Al2GeMgN4 [I-42m] was studied in DFT (PBEsol), where its mass density equals 3.87 g cm⁻³ and its energy relative to the most stable decomposition products equals 35 meV/atom.
Within r2SCAN meta-GGA, BHf4N2 [Cmcm] is found to have an elongation of the Wulff shape of 1.02, an ECS flatness of 1.02, a fraction of the Wulff shape covered by the predominant {hkl} family of 36.6 %, a weighted surface energy of the Wulff shape of 2.19 J m⁻², a 5 nm particle formation energy of -1.093 eV atom⁻¹ and a particle sphericity from the Wulff construction of 0.93.